We ran r2SCAN+rVV10 shifted to the HSE06 gap on Bi<sub>2</sub>Mg<sub>2</sub>Sr in C2/m and found that its index of refraction along b at a wavelength of 589 nm is 4.25, its refractive index at 36° from [001] at a wavelength of 589 nm is 4.59 and its n(589 nm) at 51° from the a axis is 5.63. When F<sub>8</sub>IrLi<sub>2</sub>Sr in P-1 is calculated with r2SCAN shifted to the HSE06 gap, the n (λ = 589 nm, E at 55° to b) is 1.51, the refractive index at 27° from [001] at a wavelength of 589 nm is 1.57 and the n(589 nm) at 36° from the a axis is 1.58. When Cl<sub>8</sub>Fe<sub>2</sub>RbTl in C2/m is calculated with r2SCAN+U+rVV10 shifted to the HSE06 gap, the n(589 nm) at 21° from the a axis is 1.82, the index of refraction along b at a wavelength of 589 nm is 1.85 and the refractive index at 22° from [001] at a wavelength of 589 nm is 1.89. We ran r2SCAN+rVV10 shifted to the HSE06 gap on PSSe<sub>3</sub>Y in P-1 and found that its refractive index at 16° from [001] at a wavelength of 589 nm is 2.50, its n (λ = 589 nm, E at 12° to b) is 2.69 and its n(589 nm) at 4° from the a axis is 2.73. When Br<sub>6</sub>MnPuTl in P-31c is calculated with r2SCAN+U+rVV10 shifted to the HSE06 gap, the ordinary index n<sub>o</sub> at 589 nm (E ⊥ c) is 1.88 and the real part of the refractive index for E ∥ c at 589 nm is 1.85. We ran r2SCAN+rVV10 shifted to the HSE06 gap on Rb4AgAuBi2 in C2/m and found that its index of refraction along b at a wavelength of 589 nm is 3.58, its refractive index at 24° from [001] at a wavelength of 589 nm is 4.19 and its n(589 nm) at 24° from the a axis is 5.09. When YAuTe2 in P-421m is calculated with r2SCAN+rVV10 shifted to the HSE06 gap, the ordinary index n<sub>o</sub> at 589 nm (E ⊥ c) is 4.32 and the real part of the refractive index for E ∥ c at 589 nm is 4.20. We ran r2SCAN+rVV10 shifted to the HSE06 gap on KSbCl6 in C2/c and found that its refractive index at 4° from [001] at a wavelength of 589 nm is 1.81, its index of refraction along b at a wavelength of 589 nm is 1.83 and its refractive index nearly perpendicular to (100) at a wavelength of 589 nm is 1.83. When Br<sub>5</sub>NaNp in C2/c is calculated with r2SCAN+rVV10 shifted to the HSE06 gap, the refractive index at 54° from [001] at a wavelength of 589 nm is 1.87, the index of refraction along b at a wavelength of 589 nm is 1.98 and the n(589 nm) at 29° from the a axis is 1.99. When Br<sub>6</sub>GaHfNa in P-31c is calculated with r2SCAN+rVV10 shifted to the HSE06 gap, the ordinary index n<sub>o</sub> at 589 nm (E ⊥ c) is 2.15 and the real part of the refractive index for E ∥ c at 589 nm is 2.16. When RbSbSnTe<sub>3</sub> in P2<sub>1</sub>/m is calculated with r2SCAN+rVV10 shifted to the HSE06 gap, the refractive index at 34° from [001] at a wavelength of 589 nm is 3.79, the index of refraction along b at a wavelength of 589 nm is 4.62 and the n(589 nm) at 54° from the a axis is 4.35. When AgCl<sub>6</sub>InTl in C2 is calculated with r2SCAN+rVV10 shifted to the HSE06 gap, the n(589 nm) at 29° from the a axis is 1.44, the refractive index at 25° from [001] at a wavelength of 589 nm is 1.74 and the index of refraction along b at a wavelength of 589 nm is 1.85. When CuGa<sub>2</sub>O<sub>4</sub> in I4<sub>1</sub>/amd is calculated with r2SCAN shifted to the HSE06 gap, the ordinary index n<sub>o</sub> at 589 nm (E ⊥ c) is 2.10 and the real part of the refractive index for E ∥ c at 589 nm is 2.07. When Cu<sub>3</sub>Er<sub>2</sub>RbS<sub>5</sub> in Cmcm is calculated with r2SCAN shifted to the HSE06 gap, the index of refraction along a at a wavelength of 589 nm is 2.73, the index of refraction along b at a wavelength of 589 nm is 2.73 and the real part of the refractive index for E ∥ c at 589 nm is 2.86. When Bi2InRhO6 in P21/c is calculated with r2SCAN shifted to the HSE06 gap, the refractive index at 22° from [001] at a wavelength of 589 nm is 2.69, the index of refraction along b at a wavelength of 589 nm is 2.72 and the n(589 nm) at 11° from the a axis is 2.90. When Cs<sub>3</sub>GaO<sub>3</sub> in C2/m is calculated with r2SCAN shifted to the HSE06 gap, the refractive index at 36° from [001] at a wavelength of 589 nm is 1.82, the index of refraction along b at a wavelength of 589 nm is 1.84 and the n(589 nm) at 51° from the a axis is 1.86.